Simulation summary

r2SCAN+rVV10 run on Mn2TiS6 (space group P-3m1) finished: nearest-neighbour Mn–S distance = 2.34 angstrom, nearest-neighbour Ti–S distance = 2.41 angstrom
r2SCAN with spin–orbit coupling run on MgZnS2 (space group Pmn21), holes finished: peak relaxation-time-normalized power factor at room temperature with S at least 100 μV K⁻¹ in absolute value = 12 ×10¹⁰ W/(m K² s)
r2SCAN+rVV10 run on HgLiCsS2 (space group Cmme, #67), absolute temperature 300 K finished: frequency ω at which the normalized cumulative κL reaches 50% = 35 cm-1, frequency ω at which the normalized cumulative κL reaches 90% = 117 cm-1
r²SCAN run on copper zinc germanium selenide (space group I-4, #82) finished: band center of the strongest IR absorption = 250 cm-1, maximum IR mode intensity = 359 km/mol, total IR intensity = 1065 km/mol, frequency of the highest polar LO mode = 265 cm-1
r2SCAN+U run on LaCrSeO6 (space group P-31c) finished: rms displacement of O along c at 298 K = 0.088 angstrom, u_rms of O perpendicular to c at 298 K = 0.083 angstrom
HSE06 with spin–orbit coupling run on cobaltite (cobalt sulfarsenide) finished: ni at 900 K = 8.4e+15 cm⁻³
HSE run on ZrLa2CaO6 (space group R-3, #148) finished: electronic dielectric constant = 4.02, RI = 2.00, refractive index anisotropy (Δn) = 0.050, reflectivity below the band gap = 0.112, clamped-ion polarisability = 17.8 Å³ per formula unit
r2SCAN+U run on nickel chromite (space group Ima2, #46), absolute temperature 600 K finished: size of cubic forces relative to harmonic forces in per cent for classical thermal motion = 22, four-phonon percentage of the total scattering rate of heat-carrying phonons = 6, tunnelling contribution as a percentage of thermal conductivity = 8
r²SCAN run on Ge4Se3S (space group P-1, #2), Ge 3d core electrons, reference: germanium, in space group 227 finished: BE relative to the VBM = 29.83 eV, binding energy shift ΔEB = 0.47 eV, initial-state CLS = 0.07 eV, final-state contribution to the core-level shift = 0.40 eV
HSE run on chalcopyrite cadmium germanium arsenide (space group I-42d, #122), Ge 3d5/2 core electrons finished: BE relative to the VBM = 29.39 eV
r²SCAN run on SrIr2P2 (space group P3221) (remark: signs depend on the cell's orientation) finished: e11 coefficient = 0.99 C/m², e14 coefficient = -0.60 C/m²
r2SCAN+rVV10 run on calcium phosphide (space group C2/m, #12) finished: pressure coefficient of the highest-frequency mode = 7.6 cm-1/GPa, mode Grüneisen parameter γ(ω_max) = 0.94, lowest Grüneisen parameter among modes from 50 cm-1 upward = -0.5, K0 = 42 GPa
r2SCAN with spin–orbit coupling run on GaGeAsSe (space group P3m1, #156) (remark: The undoped crystal's own electrons and holes change the coefficient by 10 μV/K or more up to 10¹⁸ per cm³ at 900 K, and the second set's often at heavier doping and lower temperature too. Those values hang on the gap, and on giving electrons and holes the same relaxation time. r2SCAN usually makes a gap too narrow. HSE06 gives these bands a gap of 1.10 eV) finished: ni at 600 K = 2.6e+16 cm⁻³, ni at 900 K = 6.5e+17 cm⁻³
r²SCAN run on Hf2AgTeO8 (space group Cmmm, #65) finished: rms atomic displacement of silver per Cartesian direction at 0 K = 0.036 angstrom, rms atomic displacement of hafnium per Cartesian direction at 0 K = 0.029 angstrom, rms atomic displacement of tellurium per Cartesian direction at 0 K = 0.027 angstrom, rms atomic displacement of oxygen per Cartesian direction at 0 K = 0.056 angstrom
r²SCAN run on FeSi4P4 (space group P1, #1) finished: pressure coefficient of the highest-frequency mode = 4.2 cm-1/GPa, mode Grüneisen parameter γ(ω_max) = 0.96, lowest Grüneisen parameter among modes from 50 cm-1 upward = 0.0, K0 = 120 GPa
r2SCAN+rVV10 run on DySBr (space group Pmmn), at 300 K finished: size of cubic forces relative to harmonic forces in per cent for classical thermal motion = 19, four-phonon percentage of the total scattering rate of heat-carrying phonons = 24, tunnelling contribution as a percentage of thermal conductivity = 2
r2SCAN+rVV10 run on Ga2MgSe2S2 (space group R-3m, #166), absolute temperature 300 K finished: lattice thermal conductivity along the a axis within a single 100 nm grain = 10 W/(m·K), lattice thermal conductivity along the b axis within a single 100 nm grain = 10 W/(m·K), κL along c in a single 100 nm grain = 0.80 W/(m·K)
r²SCAN run on SnNi4Sc (space group F-43m, #216) finished: relative increase in electrical resistivity with temperature at room temperature = 0.36 % per K, 77 K resistivity = 9.2 uOhm cm, ρ_wire (8 nm, 300 K, best of three axes) = 66 uOhm cm, current-weighted carrier mean free path ℓ (300 K) = 3.2 nm, Drude lifetime τD at room temperature = 11 fs, electronic heat conductivity λe at room temperature by the Wiedemann–Franz–Lorenz law = 14 W/(m·K)
r2SCAN+U run on Fe5Sr4BaO15 (space group P4/mmm, #123) (remark: may be too low, without LO-TO splitting) finished: maximum phonon frequency = 539 cm-1
r²SCAN run on C1b NiMnSb (remark: without LO-TO splitting) finished: highest-frequency Γ mode without LO–TO splitting = 231 cm-1
r2SCAN with spin–orbit coupling run on PbMgLi2 (space group Fm-3m, #225), conduction-band electrons (remark: The undoped crystal's own electrons and holes change the coefficient by 10 μV/K or more up to 10²¹ per cm³ at 300 K, up to 10²¹ at 600 K and up to 10²¹ at 900 K, and the second set's often at heavier doping and lower temperature too. Those values, of which some even have their sign reversed, hang on the overlap, and on giving electrons and holes the same relaxation time. r2SCAN can close a real gap. HSE06 gives these bands no gap) finished: Seebeck coefficient α for a doping density of 1e+18/cm³ at room temperature = 2 uV/K, Seebeck coefficient α for a doping density of 1e+19/cm³ at room temperature = 2 uV/K, Seebeck coefficient α for a doping density of 1e+20/cm³ at room temperature = 2 uV/K, Seebeck coefficient α for a doping density of 1e+21/cm³ at room temperature = 1 uV/K
PBEsol with spin–orbit coupling run on pyrite-type gold diantimonide finished: phonon energy at which the cumulative resistivity at 77 K reaches 50% of its total = 6.4 meV
HSE06 with spin–orbit coupling run on cubic cesium tin bromide finished: undoped electrical conductivity over relaxation time at room temperature = 0.00055 ×10¹⁸ per Ω m s, undoped electrical conductivity over relaxation time at 600 K = 0.039 ×10¹⁸ per Ω m s, undoped electrical conductivity over relaxation time at 900 K = 0.22 ×10¹⁸ per Ω m s
r2SCAN+U run on hexagonal NiTlF3 (space group P6_3/mmc, #194), absolute temperature 300 K finished: size of cubic forces relative to harmonic forces in per cent for classical thermal motion = 21, four-phonon percentage of the total scattering rate of heat-carrying phonons = 16, tunnelling contribution as a percentage of thermal conductivity = 28